First-principles data

DFT (LDA) gives Co4Al3Ge [Pmmm] a magnetic moment of 0.00 μB per atom.
DFT-r2SCAN predicts that Sr4Zr3SnO12 [P4/mmm] (under an applied pressure of 2 GPa) has a hole mass (harmonic mean over directions) of 1.343 m_e.
DFT-PBEsol gives InAl7As7P [Cm] ((100) in-plane biaxial strain of +3%) (remark: doubtful) an electron effective mass of 0.09 electron masses.
DFT-r2SCAN predicts that Ca2AgCuAs2 [P-6m2] has a computed smallest direct gap of 0.283 eV.
DFT-r2SCAN gives Sc4PtNi2In [R-3m] an elastic constant C33 of 173.3 GPa, an elastic constant C44 of 29.75 GPa, a Poisson's ratio (Hill average) of 0.353, a longitudinal speed of sound in a polycrystal of 4.732 km/s, a transverse speed of sound in a polycrystal of 2.253 km/s and an elastic Debye temperature of 288.5 K.
r²SCAN+D3(BJ) gives C4H8N2O2Se [P-1] (+3% [010] uniaxial strain) a computed smallest direct gap of 2.730 eV.
HSE06+D3 predicts that C12H6N2O2S [P21/c] has a computed band gap of 3.15 eV.
DFT-PBEsol predicts that Ag3VS3Te [R3m] has a volume of 26.0 Å³ per atom.